Computed values

Calculations on amorphous In-Ga-Zn oxide (In:Ga:Zn = 10:1:1) (defect-free) with r²SCAN with semicore states (remark: such values missed their lab check; a learned potential made the glass) yield a mean size of the quadrupole coupling C_Q of ⁶⁷Zn (highest of 4 quenched samples) of 26.8 MHz, a scatter (1σ) of the mean size of the quadrupole coupling C_Q of ⁶⁷Zn (over 4 quenched samples) of 4.8 MHz, a mean size of the quadrupole coupling C_Q of ⁷¹Ga (mean over 4 quenched samples) of 14.9 MHz, a mean size of the quadrupole coupling C_Q of ⁷¹Ga (lowest of 4 quenched samples) of 12.9 MHz, a mean size of the quadrupole coupling C_Q of ⁷¹Ga (highest of 4 quenched samples) of 18.3 MHz and a scatter (1σ) of the mean size of the quadrupole coupling C_Q of ⁷¹Ga (over 4 quenched samples) of 2.3 MHz.
Calculations on the 24 Zn atoms in amorphous In-Ga-Zn oxide (In:Ga:Zn = 1:3:2) (defect-free, quenched sample 2) with HSE06 on r²SCAN geometries (remark: such values missed their lab check; a learned potential made the glass) yield a mean absolute C_Q(⁶⁷Zn) (all sites) of 22.8 MHz, a magnitude of the ⁶⁷Zn quadrupole coupling constant C_Q averaged over the 19 atoms with 4 O nearest neighbors of 23.2 MHz and a magnitude of the ⁶⁷Zn quadrupole coupling constant C_Q averaged over the 4 atoms with 5 O nearest neighbors of 23.5 MHz.
With HSE06 on r²SCAN geometries, we obtain for the 24 Zn atoms in amorphous InGaZnO₄ with a low mass density of 5.53 g cm⁻³ (undefected host, quenched structure no. 6) (remark: such values missed their lab check; a learned potential made the glass) a mean absolute C_Q(⁶⁷Zn) (all sites) of 23.4 MHz, a magnitude of the ⁶⁷Zn quadrupole coupling constant C_Q averaged over the 20 atoms with 4 O nearest neighbors of 24.5 MHz and a magnitude of the ⁶⁷Zn quadrupole coupling constant C_Q averaged over the 4 atoms with 5 O nearest neighbors of 17.9 MHz.
With r2SCAN meta-GGA, we obtain for the 14 Zn atoms in amorphous In-Ga-Zn oxide (In:Ga:Zn = 2:2:1) (defect-free, quenched sample 6) (remark: such values missed their lab check; a learned potential made the glass) a mean absolute C_Q(⁶⁷Zn) (all sites) of 20.4 MHz, a magnitude of the ⁶⁷Zn quadrupole coupling constant C_Q averaged over the 8 atoms with 4 O nearest neighbors of 19.9 MHz and a magnitude of the ⁶⁷Zn quadrupole coupling constant C_Q averaged over the 5 atoms with 5 O nearest neighbors of 22.1 MHz.
Calculations on the 42 Zn atoms in amorphous oxide with a metal composition of In:Ga:Zn = 1:3:6 (undefected host, quenched structure no. 2) with LAK on r²SCAN geometries (remark: such values missed their lab check; a learned potential made the glass) yield a mean absolute C_Q(⁶⁷Zn) (all sites) of 22.1 MHz, a magnitude of the ⁶⁷Zn quadrupole coupling constant C_Q averaged over the 28 atoms with 4 O nearest neighbors of 22.6 MHz and a magnitude of the ⁶⁷Zn quadrupole coupling constant C_Q averaged over the 12 atoms with 5 O nearest neighbors of 15.7 MHz.
With LAK on r²SCAN geometries, we obtain for the 18 Zn atoms in amorphous oxide with a metal composition of In:Ga:Zn = 2:1:1 (undefected host, quenched structure no. 4) (remark: such values missed their lab check; a learned potential made the glass) a mean absolute C_Q(⁶⁷Zn) (all sites) of 21.0 MHz, a magnitude of the ⁶⁷Zn quadrupole coupling constant C_Q averaged over the 12 atoms with 4 O nearest neighbors of 21.7 MHz and a magnitude of the ⁶⁷Zn quadrupole coupling constant C_Q averaged over the 6 atoms with 5 O nearest neighbors of 19.5 MHz.
With r²SCAN with semicore states, we obtain for the 24 Zn atoms in amorphous oxide with a metal composition of In:Ga:Zn = 5:1:3 (undefected host, quenched structure no. 3) (remark: such values missed their lab check; a learned potential made the glass) a mean absolute C_Q(⁶⁷Zn) (all sites) of 20.2 MHz, a magnitude of the ⁶⁷Zn quadrupole coupling constant C_Q averaged over the 20 atoms with 4 O nearest neighbors of 21.0 MHz and a magnitude of the ⁶⁷Zn quadrupole coupling constant C_Q averaged over the 4 atoms with 5 O nearest neighbors of 16.2 MHz.
With LAK on r²SCAN geometries, we obtain for the 54 Zn atoms in amorphous indium-zinc oxide (1:3 In:Zn) (undefected host, quenched structure no. 4) (remark: such values missed their lab check; a learned potential made the glass) a mean absolute C_Q(⁶⁷Zn) (all sites) of 21.1 MHz, a magnitude of the ⁶⁷Zn quadrupole coupling constant C_Q averaged over the 45 atoms with 4 O nearest neighbors of 21.1 MHz and a magnitude of the ⁶⁷Zn quadrupole coupling constant C_Q averaged over the 8 atoms with 5 O nearest neighbors of 17.7 MHz.
Calculations on the 24 Zn atoms in amorphous oxide with a metal composition of In:Ga:Zn = 3:1:2 (undefected host, quenched structure no. 2) with LAK on r²SCAN geometries (remark: such values missed their lab check; a learned potential made the glass) yield a mean absolute C_Q(⁶⁷Zn) (all sites) of 19.9 MHz, a magnitude of the ⁶⁷Zn quadrupole coupling constant C_Q averaged over the 20 atoms with 4 O nearest neighbors of 19.8 MHz and a magnitude of the ⁶⁷Zn quadrupole coupling constant C_Q averaged over the 4 atoms with 5 O nearest neighbors of 20.8 MHz.
With LAK on r²SCAN geometries, we obtain for the 14 Zn atoms in amorphous oxide with a metal composition of In:Ga:Zn = 3:1:1 (undefected host, quenched structure no. 4) (remark: such values missed their lab check; a learned potential made the glass) a mean absolute C_Q(⁶⁷Zn) (all sites) of 19.8 MHz, a magnitude of the ⁶⁷Zn quadrupole coupling constant C_Q averaged over the 10 atoms with 4 O nearest neighbors of 20.4 MHz and a magnitude of the ⁶⁷Zn quadrupole coupling constant C_Q averaged over the 4 atoms with 5 O nearest neighbors of 18.2 MHz.
Calculations on an amorphous oxide with a metal composition of In:Ga:Zn = 1:2:1 (defects: none) with LAK on r²SCAN geometries (remark: such values missed their lab check; a learned potential made the glass) yield a mean size of the quadrupole coupling C_Q of ⁶⁷Zn (highest of 4 quenched samples) of 25.5 MHz, a scatter (1σ) of the mean size of the quadrupole coupling C_Q of ⁶⁷Zn (over 4 quenched samples) of 1.6 MHz, a mean size of the quadrupole coupling C_Q of ⁷¹Ga (mean over 4 quenched samples) of 16.5 MHz, a mean size of the quadrupole coupling C_Q of ⁷¹Ga (lowest of 4 quenched samples) of 15.6 MHz, a mean size of the quadrupole coupling C_Q of ⁷¹Ga (highest of 4 quenched samples) of 17.4 MHz and a scatter (1σ) of the mean size of the quadrupole coupling C_Q of ⁷¹Ga (over 4 quenched samples) of 0.9 MHz.
With r²SCAN with semicore states, we obtain for the 12 Zn atoms in amorphous oxide with a metal composition of In:Ga:Zn = 4:1:1 (undefected host, quenched structure no. 1) (remark: such values missed their lab check; a learned potential made the glass) a mean absolute C_Q(⁶⁷Zn) (all sites) of 23.4 MHz and a magnitude of the ⁶⁷Zn quadrupole coupling constant C_Q averaged over the 9 atoms with 4 O nearest neighbors of 23.8 MHz.
With r2SCAN meta-GGA, we obtain for the 24 Zn atoms in amorphous oxide with a metal composition of In:Ga:Zn = 4:2:3 (undefected host, quenched structure no. 2) (remark: such values missed their lab check; a learned potential made the glass) a mean absolute C_Q(⁶⁷Zn) (all sites) of 19.8 MHz, a magnitude of the ⁶⁷Zn quadrupole coupling constant C_Q averaged over the 18 atoms with 4 O nearest neighbors of 22.1 MHz and a magnitude of the ⁶⁷Zn quadrupole coupling constant C_Q averaged over the 6 atoms with 5 O nearest neighbors of 12.7 MHz.
With r²SCAN with semicore states, we obtain for the 24 Zn atoms in amorphous indium-zinc oxide (2:1 In:Zn) (undefected host, quenched structure no. 2) (remark: such values missed their lab check; a learned potential made the glass) a mean absolute C_Q(⁶⁷Zn) (all sites) of 20.4 MHz, a magnitude of the ⁶⁷Zn quadrupole coupling constant C_Q averaged over the 21 atoms with 4 O nearest neighbors of 21.9 MHz and a magnitude of the ⁶⁷Zn quadrupole coupling constant C_Q averaged over the 3 atoms with 5 O nearest neighbors of 10.2 MHz.